First-principles data

With r2SCAN, we obtain for orthorhombic Pt$_2$CoMo (Pmm2) (spins 90° spiral) (remark: doubtful) an energy relative to the state initialized with parallel spins of 16.81 meV per Co atom.